{"formula": "am-InGaZnO₄", "case": "O atom (neighbours Ga at 1.97 Å (which has 5 O), In at 2.07 Å (5 O), In at 2.08 Å (5 O)), pristine structure from quench run 2, 1 eV line broadening, absolute energy scale set by the measured peak of ZnO", "xc": "r²SCAN with half a core hole", "remark": "such values missed their lab check; a learned potential made the glass", "energy of the 5th of 5 peaks in the oxygen K-edge X-ray absorption spectrum [eV]": 545.9}
{"formula": "As–Os pair (neutral atoms, isolated)", "case": "lowest electronic state found, head-on collision, vs. center-of-mass energy", "xc": "scalar-relativistic MP2", "remark": "not checked against measurements", "closest-approach distance at 1000 eV [angstrom]": 0.673}
{"formula": "initially clean wurtzite ZnO(10-10) surface after adsorption of 3.0 HCl molecules per nm²", "case": "reaction HCl(g) → HCl(surface, split or whole), cell area 1.34 nm²", "xc": "RPA@PBEsol//r²SCAN+rVV10", "remark": "not checked against measurements", "cumulative average reaction energy up to this coverage, starting from zero [eV]": -2.13}
{"formula": "diamond cubic Si", "sg": "Fd-3m", "case": "C on Si's site next to interstitial O, charge 0, Cs symmetry, local vibrational mode: the 5th highest of 5", "xc": "r²SCAN", "harmonic frequency ω [cm^-1]": 576, "ω_harm (¹²C → ¹³C at the defect's C) [cm^-1]": 559}
{"formula": "amorphous SiO₂ with 4.1×10¹⁴ OH/cm²", "case": "HfCl4 adsorbed on a full inhibitor layer of butyl(dimethylamino)dimethylsilane (bound by SiMe2(nBu)(NMe2) + H* → SiC6H15* + C2H7N; 2.1 per nm²), supercell area of 1.45 nm²", "xc": "optB88-vdW//r²SCAN+rVV10", "remark": "not checked against measurements; one patch of a glass that a learned potential made; the slab has a lower form", "adsorption energy of the intact molecule, negative when bound [eV]": -0.89}
{"formula": "Ru(0001) with a quarter monolayer of atomic oxygen adsorbed at hcp hollows in a (2×2) arrangement", "case": "Ru atom (in C9H9O3Ru; bonded to 7 C) of the adsorbed product of the step Ru(dmbd)(CO)3 → C9H9O3Ru* + H* (Ru(dmbd)(CO)3 dissociates at a C-H bond of one of the diene's methyls; dmbd = 2,3-dimethylbutadiene), surface coverage 0.99 nm⁻²", "xc": "r²SCAN ΔSCF on r²SCAN+rVV10 geometries", "remark": "not checked against measurements; the product may have lower forms; less sure for a transition metal in a compound", "core-level Ru 3d5/2 binding-energy shift (relative to Ru bonded to 7 C in gaseous Ru(dmbd)(CO)3, after adding the adsorbate-free surface's work function) [eV]": -1.31, "initial-state part of the Ru 3d5/2 shift (relative to Ru bonded to 7 C in gaseous Ru(dmbd)(CO)3, after adding the adsorbate-free surface's work function) [eV]": 1.16, "final-state (screening) part of the Ru 3d5/2 shift (relative to Ru bonded to 7 C in gaseous Ru(dmbd)(CO)3, after adding the adsorbate-free surface's work function) [eV]": -2.47}
{"formula": "unmodified (-111) face of monoclinic-phase HfO₂", "case": "top Hf atom (originally bonded to 6 O) carrying 2 OiPr (the surface has 2 H on its O atoms), cell area 1.31 nm²", "xc": "r²SCAN+rVV10", "Bader charge of the Hf atom [e]": 2.74, "total Bader charge on the ligands [e]": -1.41, "Hf atom outward displacement [angstrom]": 0.01, "shortest Hf–surface bond length [angstrom]": 2.00, "CN of Hf to the surface (remaining bonds, excluding ligands)": 5}
{"formula": "gaseous Zn(tBu)2", "case": "name: bis(tert-butyl)zinc", "xc": "ωB97M-V//ωB97X-D3(BJ)", "E(cation//cation) − E(cation//neutral) [eV]": -0.47}